Simulation summary

r²SCAN run on Ti2FePd (P4/mmm) finished: reflection dip wavelength λ_dip = 450 nm, reflectance R(λ_dip) = 47 %
r²SCAN run on Y2MnAuC (P4/mmm) finished: reflection dip wavelength λ_dip = 400 nm, reflectance R(λ_dip) = 38 %
r²SCAN run on Sc6Ru5Ir (Immm) finished: reflection dip wavelength λ_dip = 660 nm, reflectance R(λ_dip) = 29 %
r²SCAN run on Y2MoC2 (P42/mnm) finished: reflection dip wavelength λ_dip = 510 nm, reflectance R(λ_dip) = 37 %
r²SCAN run on Sc3PS2 (P-3m1) finished: reflection dip wavelength λ_dip = 610 nm, reflectance R(λ_dip) = 14 %
r²SCAN run on Sc6GeSe3S2 (C2/m) finished: reflection dip wavelength λ_dip = 670 nm, reflectance R(λ_dip) = 25 %
r²SCAN run on Mg3Rh2Ga (Fd-3m) finished: reflection dip wavelength λ_dip = 530 nm, reflectance R(λ_dip) = 53 %
r²SCAN run on PrCuPb (P63/mmc) finished: reflection dip wavelength λ_dip = 460 nm, reflectance R(λ_dip) = 38 %
r²SCAN run on WNi2Ir (Pmmn) finished: reflection dip wavelength λ_dip = 700 nm, reflectance R(λ_dip) = 59 %
r²SCAN run on Ba2CuAu3As4 (P-4m2) finished: reflection dip wavelength λ_dip = 700 nm, reflectance R(λ_dip) = 37 %
r²SCAN run on Ru2MnGe (P4/mmm) finished: reflection dip wavelength λ_dip = 470 nm, reflectance R(λ_dip) = 49 %
r²SCAN run on NbRh4Pt4 (I4/mmm) finished: reflection dip wavelength λ_dip = 550 nm, reflectance R(λ_dip) = 65 %
r²SCAN run on LaMgZn2Ga2 (P-3m1) finished: reflection dip wavelength λ_dip = 670 nm, reflectance R(λ_dip) = 56 %
r²SCAN run on MgZr3 (I4/mmm) finished: reflection dip wavelength λ_dip = 440 nm, reflectance R(λ_dip) = 54 %
r²SCAN+rVV10 run on LaBiSb (Cmcm) finished: reflection dip wavelength λ_dip = 670 nm, reflectance R(λ_dip) = 48 %
r²SCAN run on Ti3Cu2Ga4 (C2/m) finished: reflection dip wavelength λ_dip = 480 nm, reflectance R(λ_dip) = 39 %
r²SCAN run on SrPtSi (P213) finished: reflection dip wavelength λ_dip = 520 nm, reflectance R(λ_dip) = 46 %
r²SCAN run on Sc2ZrRu3 (P4/mmm) finished: reflection dip wavelength λ_dip = 460 nm, reflectance R(λ_dip) = 42 %
r²SCAN run on LaPd7Cu5 (Imm2) finished: reflection dip wavelength λ_dip = 480 nm, reflectance R(λ_dip) = 51 %
r²SCAN run on MgTiCu2 (Fm-3m) finished: reflection dip wavelength λ_dip = 420 nm, reflectance R(λ_dip) = 31 %
r²SCAN run on ScRhCu2 (I4/mmm) finished: reflection dip wavelength λ_dip = 660 nm, reflectance R(λ_dip) = 47 %
r²SCAN run on Ca4PtGe3 (Pmm2) finished: reflection dip wavelength λ_dip = 740 nm, reflectance R(λ_dip) = 37 %
r²SCAN run on YPtCuIn (F-43m) finished: reflection dip wavelength λ_dip = 440 nm, reflectance R(λ_dip) = 26 %
r²SCAN run on Ni21InB20 (Pm-3m) finished: reflection dip wavelength λ_dip = 520 nm, reflectance R(λ_dip) = 40 %
r²SCAN run on Ag6AuBi (P-6m2) finished: reflection dip wavelength λ_dip = 540 nm, reflectance R(λ_dip) = 65 %
r²SCAN run on Ti6RhIr (Cmmm) finished: reflection dip wavelength λ_dip = 400 nm, reflectance R(λ_dip) = 47 %
r²SCAN run on Ca2IrZn (Amm2) finished: reflection dip wavelength λ_dip = 420 nm, reflectance R(λ_dip) = 44 %
r²SCAN run on La2RuIn3 (P63/mmc) finished: reflection dip wavelength λ_dip = 400 nm, reflectance R(λ_dip) = 48 %
r²SCAN run on FeNiIrZn (I-4m2) finished: reflection dip wavelength λ_dip = 660 nm, reflectance R(λ_dip) = 56 %
r²SCAN run on Nb2Ni9Au (P4/mmm) finished: reflection dip wavelength λ_dip = 560 nm, reflectance R(λ_dip) = 62 %
r²SCAN run on Ni2PdSn4 (R-3m) finished: reflection dip wavelength λ_dip = 610 nm, reflectance R(λ_dip) = 56 %
r²SCAN run on BaMnAgP (P4/nmm) finished: reflection dip wavelength λ_dip = 550 nm, reflectance R(λ_dip) = 31 %